According to DFT-PBEsol, GaAlAsBi in I212121, No. 24 has a volume of 26.9 Å³ per atom.